Calculations on orthorhombic PtGeO4 (Cmmm) with r2SCAN yield a ΔEf of -1.18 eV/atom.

Calculations on rhombohedral Sb2F3 (R3) with HSE06 yield a calculated band gap of 2.94 eV.

With HSE06, we obtain for monoclinic TiAs2O7 (P21/c) a calculated band gap of 4.77 eV.

With r2SCAN, we obtain for ZnInSnN3 (Pnnm) a net magnetization of 0.00 μB per atom.

With HSE06, we obtain for monoclinic AgPO3 (C2/c) a calculated band gap of 3.96 eV.

With r2SCAN+rVV10, we obtain for tetragonal Zr5Ag2Sb (I4/mcm) a ΔEf of -0.23 eV/atom.

Calculations on a (103) slab of monoclinic In6S7 (P21/m) with r2SCAN yield a surface energy σ of 0.38 J m-2.

With r2SCAN+rVV10, we obtain for wurtzite BeS a B0 of 99 GPa. Experiment gives BeS (F-43m) a bulk modulus of 105 GPa.

With r2SCAN+U, we obtain for tetragonal BaSr11Fe8O24 (P4mm) a ΔEf of -2.54 eV/atom.

Calculations on monoclinic WMoO6 (Pc) with r2SCAN yield a B0 of 43 GPa.

With r2SCAN, we obtain for SmPd2Pb (Fm-3m) a density of 11.47 g/cm^3, a decomposition energy ΔEd (compound minus competing phases) of 27 meV atom⁻¹ and an electronic DOS g(EF) of 0.56 per eV per atom.

With r2SCAN, we obtain for a (120) slab of orthorhombic LiB6C (Amm2) a surface energy σ of 3.12 J m-2.